First-principles data

Calculations on gaseous Fe(OH)⁺ (quintet, cation of: hydroxoiron) with ωB97X-D3(BJ) yield a Fe-O distance of 1.701 Å.